DFT results

With r2SCAN meta-GGA, we obtain for Bi₈CoIn₃Nb₄O₂₈ (P2, No. 3) an atomic volume of 14 A^3/atom.
With HSE06 hybrid DFT, we obtain for CuZn₂AlS₄ (I4̄, No. 82) a theoretical band gap of 3.0 eV.
Calculations on In₅As₃Se₃ (Cm, No. 8) with r2SCAN meta-GGA yield a shear modulus μ of 20 GPa and a modulus of elasticity of 51 GPa.
With r2SCAN meta-GGA, we obtain for HfZr₂N₃ (P3̄m1, No. 164) an incompressibility of 268 GPa.
With r2SCANh, we obtain for Lu6ZnIn5O18 (Cm) an enthalpy of formation of -2.8 eV atom⁻¹.
With r2SCAN+U, we obtain for Li₂CeMnO₄ (I4̄m2, No. 119) an incompressibility of 97 GPa.
With r2SCAN meta-GGA, we obtain for the (201̄) surface of Rb₄RuO₄ (C2/m, No. 12) an E_ads of OH (r2SCAN) of -0.42 eV, an E_ads of OOH (r2SCAN) of 2.45 eV and an E_ads(OH) − E_ads(OOH) (r2SCAN) of -2.87 eV.
Calculations on TlAg₇B₂₄O₄₀ (P1, No. 1) with r2SCANh yield an atomic volume of 9 A^3/atom.
With r2SCAN meta-GGA, we obtain for the (106) surface of AgZnGaS₃ (I4̄2d, No. 122) an E_surf of 0.5 J/m2.
With DFT (PBEsol), we obtain for TiCrC₂ (P6₃/mmc, No. 194) an incompressibility of 315 GPa.
Calculations on the (130) surface of Zr₃Ge (P4₂/n, No. 86) with r2SCAN meta-GGA yield an E_surf of 1.9 J/m2.
Calculations on CsLuZnS₃ (Cmcm, No. 63) with r2SCAN meta-GGA yield an enthalpy of formation of -1.7 eV atom⁻¹.
With DFT (PBEsol), we obtain for Cu8Ge3 (C2/m) a shear modulus μ of 43 GPa and a modulus of elasticity of 118 GPa.
With r2SCAN+U, we obtain for K₂MoF₅ (C2/c, No. 15) an atomic volume of 18 A^3/atom.
With r2SCANh, we obtain for Li₂MnN₂ (P3̄m1, No. 164) (remark: the magnetic order is undecided) a magnetic moment of 0.0 μ_B/atom.
Calculations on NbV₃O₈ (P2/m, No. 10) with r2SCAN+U yield a shear modulus μ of 108 GPa and a modulus of elasticity of 277 GPa.
With r2SCAN+U, we obtain for the (101̄4) surface of CaTiMo(AsO₄)₃ (R3c, No. 161) an E_surf of 0.7 J/m2.
With DFT (PBEsol), we obtain for the (111) surface of Ti3AuN (Pm-3m) a work function Φ of 4.7 eV.
Calculations on ZnAl2GeN4 (I-42m) with HSE06 hybrid DFT yield a theoretical direct band gap of 4.23 eV and a theoretical E_g^SOC of 4.22 eV.
With r2SCAN meta-GGA, we obtain for B2 HfCo (Pm3̄m, No. 221) a maximum local moment m_max of 1.44 μB, a magnetization of 0.35 T, a magnitude of the spin polarisation P at the Fermi energy of 63 % and an energy change from FM to the most stable non-FM ordering of 34 meV per magnetic atom.
With r2SCAN meta-GGA, we obtain for the (101) surface of AgAsS (Pnma) (remark: on (101), N next to Ag, H to S) a dissociative chemisorption energy of NH₃ with fragments on neighbouring sites at the r²SCAN level of -0.07 eV.
Calculations on SrNiGe (Pnma, No. 62) with r2SCAN meta-GGA yield a shear modulus μ of 28 GPa and a modulus of elasticity of 72 GPa.
Calculations on Sn on P's site in BeSnP2 (I-42d) with the study of a defect (r2SCAN, against HSE06's band edges) yield a defect formation enthalpy at mid-gap E_F under the growth conditions most favourable to the defect of 1.73 eV.
With r2SCAN meta-GGA, we obtain for the (010) surface of ordered Sn₀.₇₅Ge₀.₂₅O₂ (Immm, No. 71) an E_surf of 1.2 J/m2.